Formula	Symmetry	Method	Calculated minimum direct band gap [eV]
orthorhombic Bi2SnO5	Cmc2_1	hybrid DFT (HSE06)	3.24